monoclinic hafnium oxide, complex of a vacant oxygen site and yttrium on the hafnium site, charge -1, on the O site with 3 Hf at 2.04 to 2.14 Å, atom: Y with 6 O at 2.16 to 2.40 Å, part of the defect by r2SCAN ΔSCF (remark: such values missed their lab check, which had only other elements) => Y 3d binding energy minus that of yttrium substituting for hafnium in charge state -1 -0.26 eV, initial-state component of the Y 3d XPS chemical shift, referenced to yttrium substituting for hafnium in the -1 charge state 0.21 eV, core-hole screening contribution to the Y 3d binding-energy shift with respect to substitutional Y_Hf with charge -1 -0.47 eV